We ran PBE0 on RaSrDy4O8 (Pmc21) and found that its mass density is 8.44 g/cm³ and its energy above the lowest-energy combination of other phases is 14 meV per atom.
When the (1 1 0) surface of Ca-Pd-Ga compound Ca3Pd2Ga2 (Pbcm, #57) is calculated with DFT-PBEsol, the surface energy is 0.9 J/m².
When ZnBeSi2P4 (I-4, #82) is calculated with HSE06 with spin-orbit coupling where it matters, averaged at 300 K, over all directions, the direction-averaged hole mass from HSE06 is 0.53 m_e.
We ran DFT-r2SCAN on CdAl5O8 (cadmium aluminum oxide) (F-43m, #216) and found that its shear modulus is 57 GPa and its Young modulus is 154 GPa.
When Zn3Al2Te6 (zinc aluminum telluride) (C2, #5) is calculated with DFT-HSE06, the calculated direct band gap is 2.28 eV and the calculated band gap in the presence of spin-orbit coupling is 2.02 eV.
When TaCo4Ga3 (I4/mmm) is calculated with DFT-r2SCAN, the mass density is 10.56 g/cm³, the energy above the lowest-energy combination of other phases is 15 meV per atom, the cohesive energy per atom is 4.69 eV per atom and the electronic density of states at the Fermi level N(EF) is 0.27 per eV per atom.
When Fe2Co3Al (Cmmm) is calculated with DFT-r2SCAN, the red-green coordinate a* minus yellow-blue coordinate b* is -3.3.
We ran DFT-r2SCAN on Zr2Ti3Si4 (zirconium titanium silicide) (P2_1/c, #14) and found that its magnetization M is 0.0 μB per atom.